Computed values

1. Fr$_2$AsCl$_5$ (I4mm), +1.5% biaxial (001) strain at constant perpendicular cell length: DFT (r2SCAN) (remark: without LO-TO splitting) top zone-centre optical mode 365 cm-1
2. TiGeO$_4$ (I-4m2), (110) biaxial strain, ε = -1.2%: HISS frequency of the lowest Γ-point optical mode (negative values denote imaginary frequencies) 202.2 cm-1